Calculated properties

K2Pb3P (space group R-3m)
functional: r2SCAN+rVV10
calculated E_gap: 0.00 eV